Simulation summary

## CsCNS in Pbcm
GGA-PBEsol results
remark: doubtful
hole mass (harmonic mean over directions): 1.950 m_e

## MnCd₃S₃Se in Amm2, +2% biaxial strain in the (001) plane
GGA-PBEsol results
longest distance from S to its first shell of neighbours: 2.552 Å
strain normal to the (001) plane: -3.053 %

## Ti₂W₃Si₂C₇ in R3m, +1% uniaxial strain along [0001]
r2SCAN meta-GGA results
lattice constant a: 3.188 Å
lattice constant c: 58.58 Å
density: 7.609 g/cm³
mean distance to the nearest neighbour: 1.971 Å
shortest distance from Ti to its first shell of neighbours: 1.981 Å
longest distance from Ti to its first shell of neighbours: 2.167 Å

## Mo₃Nb₂Ti in Cmmm, -0.75% biaxial strain in the (010) plane
BEEF-vdW results
volume: 16.5 Å³/atom